rhombohedral ordered K0.5Li0.5NbO3 (R3, no. 146) was studied in DFT-LDA, where its volume per atom equals 12.2 Å³/atom.

trigonal InTlBi2 (P3m1, no. 156) was studied in r2SCAN meta-GGA (remark: doubtful), where its N(E) within ~0.2 eV of E_F equals 0.074 states/eV per atom.

Within HSE06 hybrid DFT, triclinic ordered Sb2Se0.5Te2.5 (P1, no. 1) (+1% biaxial strain parallel to (010)) is found to have a calculated band gap of 0.40 eV.

Within DFT (PBE), orthorhombic GeSc2Se2Te2 (Imm2, no. 44) is found to have a volume per atom of 26.7 Å³/atom.

Within optB88-vdW, rhombohedral TaNb3VN5 (R3m, no. 160) (under 2 GPa) is found to have a N(E) within ~0.2 eV of E_F of 0.574 states/eV per atom.

Within DFT (PBE), Mg2GeCoO4 (R3m) is found to have a volume per atom of 10.5 Å³/atom.

TiSnS4 (P3m1) (at 1.5 GPa) was studied in PBE0, where its calculated band gap equals 1.60 eV.

monoclinic YInN2 (Pm, no. 6) was studied in DFT (PBEsol), where its calculated band gap equals 0.98 eV.

rhombohedral ScIn2AlO6 (R3, no. 146) was studied in MACE-MPA-0+D3(BJ) (machine-learned potential), where its lowest zone-center optical phonon frequency (negative if imaginary) equals 137.2 cm^-1.

CuAu-ordered Al0.5Ga0.5As (P-4m2, no. 115) (+3% biaxial strain in (110), no Poisson relaxation) was studied in GFN1-xTB (tight binding), where its E_strained − E_unstrained equals 15.37 meV atom⁻¹ and its mean in-plane stress σ_∥ (positive = tensile) equals 3.304 GPa.

Within DFT (PBE), monoclinic ZrNbNi2Ge2 (Pm, no. 6) is found to have a volume per atom of 15.1 Å³/atom.

Within EAM (force field), trigonal ordered W0.5Mo0.5Al5 (P312, no. 149) is found to have a volume per atom of 17.0 Å³/atom.

ZrTaGe2 (Pmmm) was studied in r2SCAN meta-GGA, where its N(E) within ~0.2 eV of E_F equals 0.483 states/eV per atom.

trigonal ordered In0.25Ga0.75Se (P3m1, no. 156) (-1.5% biaxial strain in (0001), no Poisson relaxation) was studied in PBE+D3(BJ), where its lowest zone-center optical phonon frequency (negative if imaginary) equals 22.92 cm^-1.

PtS (P42/mmc) (-0.75% biaxial strain in the (001) plane) was studied in GFN1-xTB (tight binding) (remark: doubtful: it relaxed to a cell whose proportions differ from the given one's by over 8%), where its E_strained − E_unstrained equals 0.562 meV atom⁻¹ and its mean in-plane stress σ_∥ (positive = tensile) equals -0.647 GPa.

orthorhombic ordered Hf0.25Zr0.75O2 (Amm2, no. 38) was studied in HSE06 hybrid DFT, where its calculated lowest direct bandgap equals 5.939 eV.

Within MACE-MPA-0 (machine-learned potential), CoPd2Ni (P4/mmm) (+3% biaxial strain in the (110) plane, other dimensions held) is found to have an E_strained − E_unstrained of 27.11 meV atom⁻¹ and a mean in-plane stress σ_∥ (positive = tensile) of 9.885 GPa.

AuCrTe2 (P-3m1) (+2% biaxial strain in the (11-20) plane, other dimensions held) was studied in PET-OMat-S (machine-learned potential), where its E_strained − E_unstrained equals 7.414 meV atom⁻¹ and its mean in-plane stress σ_∥ (positive = tensile) equals 2.400 GPa.

Within DFT (PBEsol), hexagonal ThCu2 (P6/mmm, no. 191) (remark: without LO-TO splitting) is found to have a highest phonon wavenumber at q = 0 (without LO–TO splitting) of 196 cm^-1.

Within DFT (PBEsol), trigonal Mn2BiI (P3m1, no. 156) is found to have a directionally averaged hole effective mass (harmonic mean) of 0.354 m_0 and a largest local spin magnetic moment μ_spin of 4.088 μB.

wurtzite beryllium selenide (-1.5% biaxial strain parallel to (0001)) was studied in GFN1-xTB (tight binding), where its volume per atom equals 16.6 Å³/atom.

WSiC2 (R3m) was studied in revTPSS (remark: doubtful: it includes the strain energy of another functional's geometry), where its ΔE_f equals 0.28 eV atom⁻¹.

β-HGaO2 (Pmn21) (+2% biaxial strain in the (001) plane) was studied in r2SCAN meta-GGA, where its E_strained − E_unstrained equals 6.282 meV atom⁻¹ and its mean in-plane stress σ_∥ (positive = tensile) equals 6.098 GPa.

Within PET-MAD-S 1.6 (machine-learned potential), trigonal CuIn2 (P-3m1, no. 164) (under 2 GPa) (remark: without LO-TO splitting) is found to have a highest phonon wavenumber at q = 0 (without LO–TO splitting) of 202 cm^-1.